| formula | space group | system | functional | result |
|---|---|---|---|---|
| InNbO4 | P2/c | Pd substituting for In, 1 in 4 | PBEsol | net spin moment of the cell 1 μB; largest spin moment on one atom 0.521 μB |
| hexagonal MgCuP | No. 189 | (10-10) surface plane, slab thickness = 21.7 Å | PBEsol | surface energy 1.2 J/m2 |
| monoclinic In₃Al₂AsSb₄ | No. 5 | Bi_Sb (site 3 of 4), 1 out of 12 | HSE06 | substitution energy 0.5 eV |
| rhombohedral BaCaIrGa | No. 160 | - | PET-OMat-S (machine-learned potential) | volume 33 Å³/atom |